1. (-111)-oriented monoclinic HfO2 with a hydroxylated surface holding 2.3 terminal OH, 2.3 bridged OH and 2.3 H2O per square nanometre, F atom (bonded to Mo, and to Hf of the surface; accepting an H bond from O; F-Mo 2.01 Å, F-surface Hf 2.40 Å) of intact adsorbed MoF6, areal coverage of 0.76 per square nanometer: PBEsol ΔSCF on r2SCAN+rVV10 geometries (remark: its lab check passed, but had no case like this; a bond of the surface opens) BE(F 1s) relative to E_vac of the surface prior to adsorption (single-line experimental calibration) 690.02 eV